Computed values

Formula	Case	Functional	Remark	C 1s core ionization energy (relative to the vacuum level of the surface with no adsorbate, calibrated using one experimental peak) [eV]
a-Al2O3 with OH coverage of 7.2 nm⁻²	C atom (bonded to 2 H, O and C) of intact adsorbed EtOH, adsorbate coverage of 0.90 per nm²	HSE06 ΔSCF on r2SCAN+rVV10 geometries	one small patch, and a learned potential made the glass; the surface is metastable, as it has a lower form	292.74